{"formula": "α-cristobalite SiO2(101) with 4.9 single silanols per nm²", "case": "reaction O-SiH2(NEt2)* + H → O-SiH2(NEtCHMe)* + H2 (hydrogen abstraction by a radical; following O-H* + SiH2(NEt2)2 → O-SiH2(NEt2)* + HNEt2; the grafted Si is bonded to one O of the surface), 1.63 nm² cell", "xc": "HSE06-D3(BJ)//r2SCAN+rVV10 with a ωB97M-V cluster correction", "remark": "not checked against measurements", "activation energy from the adsorbed state [eV]": 0.12, "ΔE_TS (vs. separated reactants) [eV]": 0.27, "reverse activation energy relative to the adsorbed products [eV]": 0.70, "overall energy barrier including desorption (largest rise from any state to a subsequent one) [eV]": 0.27}